compound; space group; case; method; remark; formation energy E_f [eV]
MnAu5Cu; P4/mmm; neutral C interstitial, 28-atom cell, from the pure elements; vdW-DF-cx; doubtful: it includes the strain energy of another functional's geometry; 2.9
In2NiPt3La2; P3m1, #156; neutral indium-on-nickel antisite defect, 32-atom cell, from the pure elements; DFT-PBEsol; doubtful; 0.1
Cd6Se5Te; Pmm2, #25; neutral tellurium-on-selenium antisite defect (site 2 of 3), 24-atom cell, from the pure elements; DFT (r2SCAN); -; 0.5
Mo4VGe3; C2/c, #15; neutral molybdenum vacancy, 32-atom cell, from the pure elements; hybrid DFT (HSE06); doubtful: it includes the strain energy of another functional's geometry; 1.4